* SrLu2S4 (Cmcm): r²SCAN+rVV10 net magnetic moment μ 0.00 μB/atom